HSE06-D3(BJ) on r2SCAN+rVV10 geometries run on a parallel bilayer of H-WTe2 on GaS midway between AbbA BcB and AbbA CaC stacking, sites lettered from the bottom, anions in capitals, strained to a common lattice (remark: not checked against measurements; sensitive to the layer spacing, which this method didn't relax) finished: energy relative to AbbA BcB stacking = 16.32 meV per unit cell